First-principles data

Within MACE-MPA-0 (machine-learned potential), Pb2TiSnO6 [Pmm2] is found to have a lowest zone-centre optic mode frequency (negative when imaginary) of -41.33 cm-1. Within EAM (force field), Ti3MoAl8 [Amm2] (+1.5% uniaxial strain along [100], other dimensions held) is found to have an elastic strain energy of 0.580 meV per atom and a uniaxial normal stress (compression negative) of 0.657 GPa. Within LDA (VWN), h-BN (started as P63/mmc) (remark: doubtful: it includes the strain energy of another functional's geometry) is found to have an energy relative to the P-6m2 phase of 2.17 meV per atom. Within PBE+D3(BJ), AlBP2 [P-6m2] (at 1.5 GPa) is found to have a relative volume change of -7.547 %. MoPdSi [F-43m] was studied in PBE, where its maximum atom-resolved spin moment equals 1.517 μ_B. ordered HgSe0.25Te0.75 [P-4m2] was studied in r²SCAN, where its lowest zone-centre optic mode frequency (negative when imaginary) equals 10.81 cm-1. Li2TaNbO6 [C2] (+2% uniaxial strain along [001]) was studied in PW91 (remark: doubtful), where its electron effective mass equals 2.92 m₀. GeSi5C5Sn [P3] was studied in PET-OMat-S (machine-learned potential) (remark: without LO-TO splitting), where its top zone-centre optical mode equals 756 cm-1.